Calculated properties

NO3Tl (R3m, #160) by rMS-RPBEl => formation energy from the elements -0.40 eV per atom; vs experiment: NO3Tl (Pnma): formation enthalpy -242.6 kJ/mol (298.15 K)
Ca4GeO8Sr2 (I4/mmm, #139) by SevenNet-0+D3(BJ) (machine-learned potential) => formation energy from the elements -2.77 eV per atom
BaMgSe2 (P6_3/mmc, #194) by PBEsol => formation energy from the elements -1.57 eV per atom
GaLiS4Zn2 (I-42m, #121) by LDA => formation energy from the elements -1.01 eV per atom
Al6AsN5 (P31m, #157) by PBEsol => formation energy from the elements -1.18 eV per atom
KO3Ru (P4/mmm, #123) by HSE06 => formation energy from the elements -0.97 eV per atom
Cd2PbS2Se (P1, #1) by r2SCAN => formation energy from the elements -0.68 eV per atom
C3W2Zr2 (Imm2, #44) by PET-OMat-S (machine-learned potential) => formation energy from the elements -0.39 eV per atom
As2Ga3P (I4/mmm, #139) by PBEsol => formation energy from the elements -0.05 eV per atom
BaLa2O2 (I4/mmm) by HSE06 => formation energy from the elements -2.32 eV per atom
HfVO4 (I41md) by LDA (remark: doubtful: it includes the strain energy of another functional's geometry) => formation energy from the elements -3.33 eV per atom
As3Be3H3Mg2Zn (R3, #146) by SOGGA => formation energy from the elements -0.09 eV per atom